According to LAK on r²SCAN geometries, an O atom (bonded to 4 In at 2.05 to 2.28 Å) in a-In2O3 (quenched, defect-free, sample ID 5) (remark: such values missed their lab check; a learned potential made the glass) has a ¹⁷O quadrupole coupling constant (C_Q) of 2.36 MHz. At the LAK on r²SCAN geometries level, an O atom (bonded to 2 Ga and 1 Zn; 2.49 Å from the defect) at an O vacancy with one H 3.1 Å away (charge -1; as H on metal; the missing O was bonded to 2 Ga and 1 Zn; the metals nearest to the vacant site are In at 1.8 Å, Zn at 2.1 Å, Ga at 2.7 Å, In at 3.0 Å and Ga at 3.1 Å) in amorphous In-Ga-Zn oxide (In:Ga:Zn = 1:1:2) (remark: such values missed their lab check; a learned potential made the glass; it may ionize in a larger cell; metals trap two of the electrons, and in HSE06 such forms are almost never as stable as charge +1) shows a ¹⁷O quadrupole coupling constant (C_Q) of 5.60 MHz. At the r2SCAN level, an O atom (bonded to 3 In and 1 Zn; 3.00 Å from the defect) at an O vacancy with one H 2.6 Å away (charge -1; as H on metal; the missing O was bonded to 3 In and 1 Zn; the metals nearest to the vacant site are In at 1.8 Å, Zn at 2.3 Å, In at 2.3 Å, In at 2.6 Å and Zn at 2.8 Å) in a-InGaZnO (In:Ga:Zn = 2:1:3) (remark: such values missed their lab check; a learned potential made the glass; it may ionize in a larger cell; metals trap two of the electrons, and in HSE06 such forms are almost never as stable as charge +1) shows a ¹⁷O quadrupole coupling constant (C_Q) of -2.71 MHz and a quadrupolar asymmetry of 0.50. According to LAK on r²SCAN geometries, an O atom (bonded to 3 In and 1 Zn; 3.31 Å from the defect) at an O vacancy with one H 3.4 Å away (charge -1; as H on metal; the missing O was bonded to 3 In and 1 Zn; the metals nearest to the vacant site are Zn at 1.6 Å, In at 1.9 Å, In at 1.9 Å, In at 2.8 Å and In at 3.4 Å) in In-Zn-O in the amorphous phase (In:Zn at. ratio 1:1) (remark: such values missed their lab check; a learned potential made the glass; it may ionize in a larger cell; metals trap two of the electrons, and in HSE06 such forms are almost never as stable as charge +1; the sign means little, as η is near 1) has a ¹⁷O quadrupole coupling constant (C_Q) of 2.10 MHz. According to LAK on r²SCAN geometries, an O atom (bonded to 1 Ga and 2 Zn; 3.03 Å from the defect) at interstitial H (charge -1; as H on metal; nearest metals Zn at 1.6 Å, Zn at 1.8 Å, Ga at 3.1 Å, Ga at 3.2 Å and Zn at 3.3 Å) in Ga-Zn-O in the amorphous phase (Ga:Zn at. ratio 1:1) (remark: such values missed their lab check; a learned potential made the glass; usually not the lowest form at this charge) has a ¹⁷O quadrupole coupling constant (C_Q) of 5.00 MHz. At the LAK on r²SCAN geometries level, an O atom (bonded to 1 In, 1 Ga and 1 Zn; 2.03 Å from the defect) at interstitial H (charge +1; as a hydroxyl; nearest metals Zn at 2.3 Å, Zn at 2.6 Å, In at 2.7 Å, Ga at 2.7 Å and Zn at 2.7 Å) in amorphous InGaZnO4 cooled from the melt at 270 K/ps (remark: such values missed their lab check; a learned potential made the glass) shows a ¹⁷O quadrupole coupling constant (C_Q) of 5.19 MHz. According to LAK on r²SCAN geometries, an O atom (bonded to 3 Ga; 2.69 Å from the defect) at an O vacancy holding one H (charge +1; as H on metal; the missing O was bonded to 3 Ga; nearest metals Ga at 1.8 Å, Ga at 2.0 Å, Ga at 2.1 Å, Ga at 3.1 Å and Ga at 3.6 Å) in In-Ga-O in the amorphous phase (In:Ga at. ratio 1:5) (remark: such values missed their lab check; a learned potential made the glass; the sign means little, as η is near 1) has a ¹⁷O quadrupole coupling constant (C_Q) of 4.01 MHz. According to LAK on r²SCAN geometries, an O atom (bonded to 4 Zn at 1.94 to 2.03 Å) in a-InGaZnO (In:Ga:Zn = 1:3:6) (quenched, defect-free, sample ID 6) (remark: such values missed their lab check; a learned potential made the glass) has a ¹⁷O quadrupole coupling constant (C_Q) of -2.96 MHz. According to LAK on r²SCAN geometries, an O atom (bonded to 3 In at 2.04 to 2.09 Å) in In-Ga-O in the amorphous phase (In:Ga at. ratio 3:1) (quenched, defect-free, sample ID 8) (remark: such values missed their lab check; a learned potential made the glass) has a ¹⁷O quadrupole coupling constant (C_Q) of 4.74 MHz. At the LAK on r²SCAN geometries level, an O atom (bonded to 4 Zn; 3.12 Å from the defect) at an O vacancy holding two H (charge 0; as two H on metals; the missing O was bonded to 4 Zn; nearest metals Zn at 2.0 Å, Zn at 2.1 Å, Zn at 2.4 Å, Zn at 2.8 Å and Zn at 2.9 Å) in amorphous Ga-Zn oxide (Ga:Zn = 1:5) (remark: such values missed their lab check; a learned potential made the glass; includes a lasting rearrangement of the glass) shows a ¹⁷O quadrupole coupling constant (C_Q) of -2.40 MHz. According to LAK on r²SCAN geometries, an O atom (bonded to 1 In and 3 Zn at 2.01 to 2.19 Å) in In-Zn-O in the amorphous phase (In:Zn at. ratio 1:5) (quenched, defect-free, sample ID 4) (remark: such values missed their lab check; a learned potential made the glass) has a ¹⁷O quadrupole coupling constant (C_Q) of -3.83 MHz. At the HSE06 on r²SCAN geometries level, an O atom (bonded to 2 In and 2 Zn; to 2 In and 1 Zn without the defect; 3.19 Å from the defect) at an O vacancy (charge +2; the missing O was bonded to 2 In and 2 Zn; nearest metals Zn at 2.2 Å, In at 2.5 Å, In at 2.6 Å, Zn at 2.7 Å and Zn at 3.1 Å) in amorphous In-Zn oxide (In:Zn = 1:2) (remark: such values missed their lab check; a learned potential made the glass; the sign means little, as η is near 1) shows a ¹⁷O quadrupole coupling constant (C_Q) of 2.84 MHz. At the LAK on r²SCAN geometries level, an O atom (bonded to 2 In and 1 Ga; 2.94 Å from the defect) at an O vacancy (charge 0; the missing O was bonded to 2 In and 1 Ga; nearest metals Ga at 1.6 Å, In at 2.0 Å, In at 2.3 Å, In at 3.6 Å and In at 3.7 Å) in amorphous In-Ga oxide (In:Ga = 1:1) (remark: such values missed their lab check; a learned potential made the glass) shows a ¹⁷O quadrupole coupling constant (C_Q) of 5.56 MHz. At the LAK on r²SCAN geometries level, an O atom (bonded to 1 In, 1 Ga and 1 Zn at 1.85 to 2.06 Å) in a-InGaZnO (In:Ga:Zn = 1:2:1) (quenched, defect-free, sample ID 8) (remark: such values missed their lab check; a learned potential made the glass) shows a ¹⁷O quadrupole coupling constant (C_Q) of 4.15 MHz. According to LAK on r²SCAN geometries, an O atom (bonded to 3 Ga; 2.68 Å from the defect) at an O vacancy (charge +2; the missing O was bonded to 3 Ga; nearest metals Ga at 1.9 Å, Ga at 2.1 Å, Ga at 2.4 Å, Ga at 3.5 Å and Ga at 3.5 Å) in a-Ga2O3 (remark: such values missed their lab check; a learned potential made the glass) has a ¹⁷O quadrupole coupling constant (C_Q) of 5.53 MHz. At the r²SCAN with semicore states level, an O atom (bonded to 2 Ga and 1 Zn at 1.82 to 1.99 Å) (the higher in coupling of 2 such) in Ga-Zn-O in the amorphous phase (Ga:Zn at. ratio 5:1) (quenched, defect-free, sample ID 3) (remark: such values missed their lab check; a learned potential made the glass) shows a ¹⁷O quadrupole coupling constant (C_Q) of 6.30 MHz. According to LAK on r²SCAN geometries, an O atom (bonded to 1 In, 1 Ga and 1 Zn at 1.83 to 2.16 Å) in a-InGaZnO (In:Ga:Zn = 2:1:2) (quenched, defect-free, sample ID 6) (remark: such values missed their lab check; a learned potential made the glass) has a ¹⁷O quadrupole coupling constant (C_Q) of 4.60 MHz. According to r2SCAN, an O atom (bonded to 1 In, 1 Ga and 1 Zn; 3.02 Å from the defect) at an O vacancy (charge 0; the missing O was bonded to 3 In and 1 Zn; nearest metals In at 1.9 Å, Zn at 1.9 Å, In at 2.1 Å, In at 3.2 Å and Zn at 3.5 Å) in amorphous In-Ga-Zn oxide (In:Ga:Zn = 3:2:1) (remark: such values missed their lab check; a learned potential made the glass; it may ionize in a larger cell) has a ¹⁷O quadrupole coupling constant (C_Q) of 4.01 MHz and a quadrupolar asymmetry of 0.87. At the HSE06 on r²SCAN geometries level, an O atom (bonded to 2 In and 1 Zn; 3.29 Å from the defect) at an O vacancy with one H 3.9 Å away (charge +1; as H on metal; the missing O was bonded to 1 In and 3 Zn; the metals nearest to the vacant site are Zn at 2.0 Å, Zn at 2.1 Å, Zn at 2.4 Å, In at 2.5 Å and In at 3.0 Å) in a-InGaZnO (In:Ga:Zn = 3:1:1) (remark: such values missed their lab check; a learned potential made the glass) shows a ¹⁷O quadrupole coupling constant (C_Q) of 3.48 MHz. According to r²SCAN with semicore states, an O atom (bonded to 3 Ga at 1.82 to 1.97 Å) in Ga-Zn-O in the amorphous phase (Ga:Zn at. ratio 2:1) (quenched, defect-free, sample ID 8) (remark: such values missed their lab check; a learned potential made the glass) has a ¹⁷O quadrupole coupling constant (C_Q) of 6.09 MHz. According to LAK on r²SCAN geometries, an O atom (bonded to 3 In and 1 Zn; 3.66 Å from the defect) at interstitial H (charge +1; as a hydroxyl; nearest metals In at 2.6 Å, In at 2.6 Å, In at 2.6 Å, In at 2.8 Å and In at 3.4 Å) in In-Zn-O in the amorphous phase (In:Zn at. ratio 5:1) (remark: such values missed their lab check; a learned potential made the glass) has a ¹⁷O quadrupole coupling constant (C_Q) of 2.49 MHz. At the r2SCAN level, an O atom (bonded to 1 In and 3 Zn; 3.88 Å from the defect) at an O vacancy holding two H (charge +2; as one H on metal and a hydroxyl; the missing O was bonded to 4 Zn; nearest metals Zn at 1.9 Å, Zn at 1.9 Å, Zn at 2.0 Å, Zn at 2.0 Å and Ga at 3.6 Å) in a-InGaZnO (In:Ga:Zn = 5:1:6) (remark: such values missed their lab check; a learned potential made the glass) shows a ¹⁷O quadrupole coupling constant (C_Q) of -2.92 MHz and a quadrupolar asymmetry of 0.63. At the LAK on r²SCAN geometries level, an O atom (neighbours Ga at 1.81 Å (which has 4 O), Ga at 1.86 Å (4 O), In at 2.12 Å (6 O); 2.06 Å from the defect) at an O vacancy (charge +2; the missing O was bonded to 1 In and 2 Ga; nearest metals Ga at 2.3 Å, Ga at 2.4 Å, In at 2.6 Å, Zn at 2.8 Å and Ga at 3.1 Å) in a-InGaZnO (In:Ga:Zn = 2:3:1) (remark: such values missed their lab check; a learned potential made the glass; includes a lasting rearrangement of the glass) shows a ¹⁷O quadrupole coupling constant (C_Q) of 4.61 MHz and a quadrupolar asymmetry of 0.54. At the r²SCAN with semicore states level, an O atom (bonded to 2 In and 1 Ga at 1.78 to 2.13 Å) in In-Ga-O in the amorphous phase (In:Ga at. ratio 1:2) (quenched, defect-free, sample ID 3) (remark: such values missed their lab check; a learned potential made the glass) shows a ¹⁷O quadrupole coupling constant (C_Q) of 6.37 MHz.